ScGa3O6 (R3, No. 146) | GFN1-xTB (tight binding) | Hill shear modulus: 44.23 GPa | Young's modulus (Voigt–Reuss–Hill average): 118.9 GPa | elastic tensor component C11: 224.1 GPa | elastic tensor component C12: 104.9 GPa | elastic tensor component C13: 69.99 GPa | elastic tensor component C33: 209.8 GPa
ZnSe (Fm-3m) | PET-OMat-S (machine-learned potential) (remark: doubtful: it includes the strain energy of another functional's geometry) | ΔE relative to the ZB phase: 314.4 meV atom⁻¹
4H-germanium carbide, biaxial ε∥ = -2%, (0001) plane | DFT-HSE06 | computed minimum direct band gap: 4.707 eV
TaNb5C6 (Pmm2, No. 25) | PET-OMAD-S (machine-learned potential) | heat of formation: -0.3 eV atom⁻¹